Calculated properties

formula & space group & functional & volume [Å³/atom] \\
\hline
BaZnIn2Sn & Imm2 & r2SCAN & 28 \\